First-principles data

According to transition-state theory on r2SCAN+rVV10, the reaction O-H* + MoO2Cl2 → O-MoO2Cl* + HCl at a full inhibitor layer of tris(dimethylamino)(methyl)silane (bound by SiMe(NMe2)3 + H* → SiC5H15N2* + C2H7N; 1.4 per nm²), less one molecule per cell, on amorphous SiO2 surface bearing 4.1 OH groups per nm² (1.45 nm² supercell, gas pressure 10 Pa) (remark: not checked against measurements; one patch of a glass that a learned potential made; the slab has a lower form; with estimated vibrations) has a log10 of the rate constant of desorption of the gaseous product in s⁻¹ (400 °C) of 12.1 and a log10 of the reaction probability per collision (400 °C) of -3.8.